Relaxed structures from a DFT study of Cu on In's site at the In core of the Lomer edge dislocation in InP (F-43m)

They can include metastable forms and reference structures, such as a clean host or a free molecule. Learned potentials proposed many of the starting structures, and made any amorphous part.

The defect in the dipole's cell (CuIn279P280), relaxed in r2SCAN:
560
Lattice="20.6708 -20.9767 -2.0937 20.6722 20.9767 2.0832 0 0 16.707" pbc="T T T"
In 16.379 -0.916 -0.096
In 20.708 -18.762 -0.004
P 22.866 -17.259 -0.006
P 18.733 -17.211 -0.005
In 21.266 -12.77 -0.006
In 25.399 -12.798 -0.008
In 17.216 -12.649 -0.003
In 13.137 -12.453 -0.003
P 23.349 -11.26 -0.009
P 27.555 -11.341 -0.007
P 19.286 -11.2 -0.007
P 11.023 -11.104 0
P 15.237 -11.104 -0.001
In 8.96 -6.934 0.002
In 13.116 -6.934 0.002
In 17.215 -6.834 0
In 21.19 -6.724 -0.013
In 25.348 -6.727 -0.009
In 33.805 -6.651 -0.008
In 29.578 -6.646 -0.008
P 11.035 -5.556 0.009
P 15.126 -5.452 0.011
P 6.945 -5.443 0.011
P 19.123 -5.204 -0.031
P 23.233 -5.218 -0.011
P 27.412 -5.172 -0.008
P 35.976 -5.176 -0.009
P 31.694 -5.059 -0.008
In 12.439 -1.185 0.034
In 1.572 -0.764 0.003
In 5.731 -0.839 0.011
In 20.474 -0.773 -0.018
In 24.679 -0.736 -0.009
In 38.705 -0.736 -0.009
In 28.963 -0.648 -0.008
In 34.421 -0.648 -0.009
In 9.704 -1.155 0.062
P 20.237 -20.209 2.084
In 23.129 -15.781 2.082
In 19.008 -15.744 2.084
P 25.284 -14.308 2.082
P 21.115 -14.25 2.082
P 17.122 -14.084 2.085
In 19.306 -9.756 2.085
In 23.364 -9.754 2.08
In 27.547 -9.789 2.081
In 11.029 -9.702 2.089
In 15.23 -9.698 2.086
P 8.926 -8.334 2.091
P 13.127 -8.334 2.091
P 17.281 -8.259 2.087
P 25.451 -8.251 2.08
P 21.317 -8.214 2.076
P 29.623 -8.202 2.081
In 11.038 -4.129 2.09
In 7.072 -4.008 2.092
In 15.017 -4.017 2.087
In 18.907 -3.774 2.078
In 23.013 -3.738 2.081
In 27.258 -3.66 2.081
In 36.127 -3.663 2.08
In 31.691 -3.509 2.081
P 9.088 -2.577 2.088
P 12.99 -2.591 2.089
P 5.262 -2.277 2.091
P 16.811 -2.277 2.068
P 20.886 -2.222 2.079
P 25.047 -2.207 2.081
P 38.346 -2.208 2.079
P 29.365 -2.116 2.081
P 34.026 -2.117 2.08
In 8.524 2.03 2.098
In 13.569 1.998 2.078
In 4.22 2.189 2.091
In 17.84 2.159 2.07
In 22.011 2.204 2.079
In 26.102 2.245 2.081
In 37.288 2.25 2.079
In 29.919 2.755 2.081
In 33.472 2.757 2.081
P 11.03 3.211 2.086
P 6.467 3.616 2.088
P 15.597 3.612 2.083
P 19.856 3.709 2.082
P 23.986 3.761 2.083
P 27.811 4.066 2.081
P 35.58 4.069 2.08
P 31.695 4.469 2.081
In 8.945 8.02 2.088
In 13.103 8.01 2.086
In 17.323 8.165 2.082
In 21.453 8.191 2.08
In 25.505 8.318 2.083
In 29.586 8.52 2.082
P 11.026 9.611 2.087
P 15.166 9.627 2.085
P 19.372 9.711 2.084
P 23.433 9.769 2.081
P 27.482 9.867 2.086
In 25.529 14.137 2.084
In 17.361 14.237 2.085
In 21.518 14.231 2.084
P 19.485 15.75 2.085
P 23.598 15.747 2.085
In 20.709 -18.762 4.171
P 22.866 -17.258 4.171
P 18.734 -17.211 4.172
In 21.269 -12.773 4.171
In 25.399 -12.797 4.171
In 17.215 -12.649 4.173
In 13.137 -12.453 4.174
P 23.35 -11.258 4.171
P 27.555 -11.341 4.17
P 19.289 -11.205 4.173
P 11.023 -11.106 4.175
P 15.237 -11.104 4.174
In 8.959 -6.922 4.175
In 13.108 -6.92 4.174
In 17.203 -6.833 4.173
In 21.208 -6.744 4.172
In 25.356 -6.732 4.17
In 33.806 -6.651 4.169
In 29.582 -6.648 4.169
P 11.03 -5.542 4.174
P 6.943 -5.434 4.175
P 15.121 -5.437 4.174
P 19.138 -5.232 4.172
P 23.241 -5.224 4.171
P 27.417 -5.173 4.17
P 35.976 -5.176 4.168
P 31.696 -5.059 4.169
In 9.678 -1.217 4.175
In 12.419 -1.228 4.175
In 16.348 -0.861 4.173
In 1.574 -0.765 4.177
In 5.737 -0.835 4.176
In 20.483 -0.777 4.172
In 24.684 -0.738 4.171
In 38.705 -0.736 4.167
In 28.965 -0.649 4.17
In 34.422 -0.648 4.168
P 7.952 0.619 4.175
P 14.129 0.612 4.174
P 3.761 0.739 4.177
P 18.303 0.735 4.172
P 22.488 0.765 4.171
P 26.701 0.826 4.171
P 36.692 0.827 4.168
P 30.58 1.374 4.169
P 32.813 1.375 4.169
In 11.029 4.808 4.175
In 6.661 5.115 4.176
In 15.398 5.097 4.173
In 19.594 5.179 4.172
In 23.711 5.224 4.172
In 27.696 5.499 4.17
In 35.695 5.504 4.169
In 31.696 5.822 4.169
P 8.926 6.45 4.175
P 13.13 6.443 4.174
P 17.44 6.662 4.173
P 21.605 6.721 4.172
P 25.597 6.888 4.172
P 29.589 7.129 4.17
P 33.801 7.131 4.169
In 11.023 11.174 4.174
In 15.17 11.177 4.173
In 19.356 11.211 4.173
In 23.421 11.214 4.171
In 27.499 11.273 4.172
P 17.269 12.719 4.173
P 25.449 12.719 4.172
P 13.098 12.772 4.174
P 21.407 12.755 4.172
In 19.704 17.236 4.173
In 23.822 17.212 4.173
P 21.841 18.756 4.172
P 20.236 -20.208 6.26
In 23.128 -15.779 6.259
In 19.008 -15.744 6.26
P 25.286 -14.31 6.261
P 21.114 -14.249 6.261
P 17.122 -14.084 6.262
In 19.307 -9.756 6.261
In 23.363 -9.753 6.262
In 27.547 -9.789 6.259
In 11.029 -9.701 6.261
In 15.23 -9.698 6.261
P 8.926 -8.333 6.259
P 13.128 -8.334 6.257
P 17.281 -8.259 6.26
P 25.452 -8.251 6.261
P 21.316 -8.214 6.268
P 29.623 -8.202 6.258
In 11.038 -4.129 6.259
In 7.072 -4.008 6.257
In 15.017 -4.017 6.262
In 18.907 -3.774 6.266
In 23.013 -3.739 6.261
In 27.258 -3.66 6.259
In 36.127 -3.664 6.257
In 31.691 -3.509 6.258
P 9.088 -2.577 6.261
P 12.99 -2.591 6.261
P 5.262 -2.277 6.261
P 16.811 -2.277 6.278
P 20.886 -2.222 6.264
P 25.047 -2.207 6.26
P 38.346 -2.208 6.256
P 29.365 -2.116 6.259
P 34.026 -2.117 6.257
In 8.524 2.03 6.253
In 13.569 1.998 6.27
In 4.22 2.189 6.262
In 17.84 2.159 6.274
In 22.011 2.203 6.264
In 26.102 2.245 6.261
In 37.288 2.25 6.256
In 29.919 2.755 6.258
In 33.472 2.756 6.258
P 11.03 3.211 6.264
P 6.467 3.616 6.264
P 15.597 3.612 6.264
P 19.856 3.709 6.263
P 23.986 3.76 6.26
P 27.811 4.066 6.259
P 35.58 4.069 6.257
P 31.695 4.469 6.258
In 8.945 8.02 6.262
In 13.103 8.01 6.262
In 17.323 8.166 6.263
In 21.453 8.19 6.264
In 25.507 8.321 6.26
In 29.585 8.52 6.259
P 11.026 9.611 6.262
P 15.166 9.627 6.262
P 19.373 9.711 6.261
P 23.433 9.769 6.26
P 27.484 9.871 6.259
In 25.534 14.144 6.259
In 17.362 14.237 6.262
In 21.518 14.232 6.261
P 19.484 15.75 6.261
P 23.596 15.747 6.26
In 20.709 -18.761 8.347
P 22.867 -17.257 8.348
P 18.734 -17.211 8.349
In 25.398 -12.797 8.348
In 17.216 -12.649 8.349
P 27.554 -11.34 8.347
P 11.023 -11.104 8.349
P 15.237 -11.104 8.348
In 8.961 -6.934 8.347
In 13.116 -6.933 8.347
In 17.215 -6.834 8.346
In 25.349 -6.727 8.349
In 33.804 -6.651 8.346
In 29.578 -6.646 8.347
P 11.035 -5.556 8.34
P 15.126 -5.451 8.338
P 6.945 -5.442 8.339
P 27.412 -5.172 8.348
P 35.976 -5.176 8.345
P 31.694 -5.059 8.346
In 9.704 -1.155 8.287
In 12.439 -1.185 8.315
In 5.731 -0.838 8.341
In 38.705 -0.736 8.344
In 28.963 -0.648 8.348
In 34.421 -0.649 8.345
P 7.94 0.629 8.346
P 26.699 0.824 8.349
P 36.692 0.827 8.344
P 30.579 1.373 8.347
P 32.813 1.375 8.346
In 11.025 4.817 8.346
In 27.694 5.498 8.348
In 35.694 5.504 8.346
In 31.695 5.822 8.346
P 13.128 6.446 8.35
P 25.595 6.887 8.347
P 29.587 7.128 8.347
P 33.801 7.131 8.346
In 23.422 11.216 8.348
In 27.5 11.274 8.346
P 25.45 12.721 8.346
P 21.406 12.755 8.349
In 19.704 17.236 8.349
In 23.823 17.212 8.346
P 21.841 18.756 8.348
In 21.266 -12.77 8.35
In 13.137 -12.453 8.35
P 23.349 -11.259 8.351
P 19.286 -11.2 8.353
In 21.19 -6.724 8.357
P 19.123 -5.204 8.375
P 23.233 -5.218 8.354
In 16.38 -0.916 8.442
In 1.572 -0.764 8.351
In 20.474 -0.773 8.362
In 24.679 -0.737 8.351
P 14.165 0.619 8.36
P 3.761 0.74 8.352
P 18.299 0.731 8.362
P 22.486 0.765 8.351
In 6.663 5.112 8.353
In 15.396 5.095 8.361
In 19.587 5.167 8.363
In 23.708 5.222 8.35
P 8.923 6.454 8.351
P 17.439 6.66 8.35
P 21.598 6.714 8.352
In 11.023 11.174 8.351
In 15.169 11.176 8.351
In 19.355 11.21 8.351
P 17.268 12.718 8.35
P 13.098 12.772 8.351
P 9.133 -2.634 10.338
P 20.233 -20.205 10.437
In 23.129 -15.78 10.437
In 19.007 -15.743 10.438
P 21.114 -14.25 10.438
P 25.285 -14.311 10.436
P 17.121 -14.083 10.438
In 27.544 -9.788 10.436
In 11.03 -9.706 10.44
In 15.236 -9.7 10.436
In 19.299 -9.747 10.441
In 23.359 -9.75 10.438
P 8.921 -8.344 10.431
P 13.13 -8.34 10.434
P 17.275 -8.247 10.444
P 21.312 -8.21 10.442
P 25.448 -8.249 10.437
P 29.621 -8.201 10.435
In 7.052 -4.038 10.426
In 15.092 -4.008 10.411
In 22.98 -3.723 10.44
In 27.246 -3.657 10.436
In 36.127 -3.664 10.433
In 31.687 -3.508 10.435
P 12.974 -2.645 10.364
P 5.273 -2.276 10.436
P 25.031 -2.208 10.439
P 38.347 -2.208 10.432
P 29.358 -2.116 10.436
P 34.025 -2.117 10.434
In 8.553 2.044 10.405
In 4.225 2.196 10.429
In 22 2.204 10.446
In 26.097 2.244 10.438
In 37.288 2.25 10.432
In 29.917 2.755 10.435
In 33.471 2.756 10.435
P 11.025 3.223 10.436
P 6.479 3.61 10.445
P 15.586 3.604 10.437
P 19.834 3.687 10.446
P 23.98 3.757 10.438
P 27.808 4.064 10.436
P 35.579 4.068 10.434
P 31.694 4.469 10.434
In 8.945 8.023 10.439
In 13.1 8.009 10.44
In 17.322 8.162 10.441
In 21.453 8.193 10.438
In 25.504 8.319 10.434
In 29.586 8.52 10.434
P 11.025 9.613 10.44
P 15.165 9.626 10.439
P 19.371 9.709 10.438
P 23.434 9.771 10.436
P 27.482 9.867 10.431
In 25.53 14.138 10.435
In 17.361 14.237 10.439
In 21.518 14.232 10.437
P 19.485 15.75 10.437
P 23.598 15.748 10.435
In 11.061 -4.22 10.464
In 18.809 -3.693 10.45
P 20.853 -2.212 10.456
In 13.557 1.977 10.457
In 17.824 2.109 10.508
P 16.749 -2.166 10.637
In 20.709 -18.761 12.528
P 22.867 -17.257 12.526
P 18.733 -17.211 12.526
In 21.265 -12.77 12.525
In 25.398 -12.797 12.524
In 17.214 -12.648 12.527
In 13.138 -12.453 12.527
P 23.348 -11.259 12.524
P 27.553 -11.34 12.524
P 19.285 -11.202 12.526
P 11.023 -11.106 12.528
P 15.236 -11.102 12.527
In 8.932 -6.966 12.529
In 13.146 -6.95 12.528
In 17.197 -6.806 12.527
In 21.177 -6.714 12.525
In 25.342 -6.724 12.524
In 33.803 -6.65 12.522
In 29.575 -6.645 12.523
P 11.028 -5.616 12.528
P 6.949 -5.433 12.528
P 15.107 -5.414 12.528
P 19.116 -5.192 12.526
P 23.226 -5.216 12.525
P 27.409 -5.171 12.524
P 35.976 -5.176 12.522
P 31.693 -5.059 12.523
In 9.147 -1.515 12.528
In 13.256 -1.48 12.528
In 1.56 -0.77 12.53
In 5.667 -0.831 12.529
Cu 16.292 -0.845 12.527
In 20.361 -0.723 12.525
In 24.652 -0.733 12.524
In 38.703 -0.736 12.521
In 28.955 -0.647 12.523
In 34.42 -0.649 12.522
P 18.081 0.571 12.526
P 7.965 0.657 12.529
P 14.352 0.692 12.528
P 22.443 0.747 12.525
P 3.739 0.765 12.53
P 26.684 0.819 12.524
P 36.691 0.828 12.521
P 30.576 1.372 12.523
P 32.81 1.374 12.523
In 11.018 4.819 12.528
In 6.664 5.116 12.529
In 15.39 5.086 12.527
In 19.592 5.171 12.526
In 23.709 5.223 12.525
In 27.694 5.499 12.523
In 35.694 5.505 12.522
In 31.695 5.823 12.523
P 13.124 6.444 12.528
P 8.921 6.458 12.529
P 17.435 6.655 12.527
P 21.601 6.718 12.525
P 25.596 6.888 12.524
P 29.588 7.129 12.523
P 33.8 7.132 12.522
In 11.021 11.175 12.528
In 15.168 11.175 12.527
In 19.354 11.21 12.526
In 23.421 11.216 12.525
In 27.493 11.264 12.52
P 17.268 12.718 12.527
P 25.45 12.721 12.525
P 13.097 12.772 12.528
P 21.406 12.755 12.525
In 19.705 17.234 12.525
In 23.824 17.208 12.522
P 21.846 18.756 12.523
P 16.748 -2.166 14.417
In 17.823 2.109 14.543
P 20.236 -20.208 14.614
In 23.128 -15.779 14.615
In 19.007 -15.743 14.614
P 25.286 -14.312 14.611
P 21.114 -14.249 14.613
P 17.12 -14.083 14.615
In 23.359 -9.75 14.611
In 27.544 -9.788 14.612
In 11.03 -9.706 14.616
In 15.236 -9.7 14.618
In 19.299 -9.747 14.612
P 8.921 -8.344 14.626
P 13.13 -8.34 14.622
P 17.275 -8.247 14.61
P 21.312 -8.21 14.608
P 25.448 -8.249 14.611
P 29.621 -8.201 14.611
In 11.061 -4.22 14.592
In 7.051 -4.039 14.631
In 15.092 -4.009 14.646
In 18.809 -3.693 14.601
In 22.979 -3.723 14.609
In 27.246 -3.656 14.611
In 36.127 -3.664 14.61
In 31.687 -3.508 14.611
P 5.273 -2.276 14.622
P 20.852 -2.212 14.595
P 25.03 -2.208 14.61
P 38.348 -2.208 14.61
P 29.358 -2.116 14.611
P 34.026 -2.117 14.61
In 13.555 1.977 14.599
In 4.224 2.196 14.631
In 22 2.204 14.604
In 26.097 2.245 14.611
In 37.288 2.25 14.61
In 29.917 2.755 14.611
In 33.471 2.757 14.611
P 11.024 3.223 14.62
P 6.478 3.609 14.613
P 15.585 3.604 14.616
P 19.834 3.687 14.605
P 23.98 3.757 14.612
P 27.808 4.065 14.611
P 35.579 4.069 14.61
P 31.694 4.469 14.611
In 8.944 8.023 14.619
In 13.1 8.009 14.615
In 17.321 8.162 14.612
In 21.453 8.192 14.613
In 25.505 8.319 14.612
In 29.584 8.519 14.612
P 11.025 9.613 14.617
P 15.164 9.626 14.615
P 19.371 9.709 14.614
P 23.434 9.769 14.613
P 27.483 9.869 14.612
In 25.529 14.142 14.612
In 17.361 14.237 14.615
In 21.518 14.231 14.614
P 23.598 15.75 14.613
P 19.485 15.75 14.614
P 9.133 -2.634 14.719
P 12.974 -2.645 14.692
In 8.553 2.043 14.653
P 7.94 0.629 16.712
P 14.165 0.619 16.695
P 3.761 0.739 16.708
P 18.299 0.731 16.689
P 22.485 0.765 16.699
P 26.699 0.825 16.7
P 36.692 0.827 16.698
P 30.579 1.373 16.699
P 32.813 1.375 16.699
In 11.025 4.817 16.711
In 6.663 5.111 16.706
In 15.395 5.095 16.693
In 19.586 5.166 16.688
In 23.708 5.222 16.699
In 27.694 5.499 16.699
In 35.694 5.504 16.699
In 31.695 5.823 16.699
P 13.128 6.446 16.706
P 8.922 6.454 16.706
P 17.438 6.659 16.703
P 21.598 6.714 16.699
P 25.595 6.888 16.701
P 29.587 7.129 16.7
P 33.8 7.132 16.699
In 11.022 11.174 16.705
In 15.169 11.176 16.703
In 19.354 11.21 16.702
In 23.422 11.216 16.7
In 27.493 11.264 16.705
P 17.268 12.718 16.703
P 25.45 12.721 16.7
P 13.097 12.772 16.704
P 21.406 12.755 16.702
In 19.705 17.234 16.703
In 23.824 17.208 16.704
P 21.846 18.756 16.705
